thermal ALD of Rh on Rh(111) from Rh(Me-amd)(CO)2, then chd, doses: 10 Pa for 2 s then 100 Pa for 10 s, with 5 s purges, Me-amd: N,N'-dimethylacetamidinate, chd: 1,3-cyclohexadiene by a mean-field microkinetic model on RPBE//rev-vdW-DF2 (worse than guessing on published processes) (remark: this model missed its lab check; the model has no sink for the precursor's carbon, so any that stays limits growth; unlimited, CVD-like growth from an endless supply of gas) -> net GPC (Rh, 100 °C) 0.93 atoms/nm²
ABC-type thermal ALD process (A = RhH(PF3)4, B = SiHCl3, C = H2) for RhSi on Si-terminated RhSi(011) in the MnP structure (lattice constants b < a < c), doses: 10 Pa for 2 s then 100 Pa for 10 s then 100 Pa for 10 s, with 5 s purges by a mean-field microkinetic model on r2SCAN+rVV10//rev-vdW-DF2 (worse than guessing on published processes) (remark: this model missed its lab check; growth from the precursor alone may be false; no growth of RhSi, with solid RhP2 favoured; that may be false, as this functional puts deposition too far uphill) -> net GPC (Rh, 100 °C) 0.00 atoms/nm², net GPC (Si, 100 °C) 0.00 atoms/nm²